{"compound": "C_O + F near the interface of amorphous HfO₂ on amorphous InGaZnO₄", "system": "3.1 Å into the amorphous InGaZnO4 from interface 1", "method": "HISS", "remark": "one site in one model; shallow levels aren't counted; includes a wider rearrangement of the stack", "charge state stable throughout the band gap of amorphous InGaZnO₄ [e]": 5}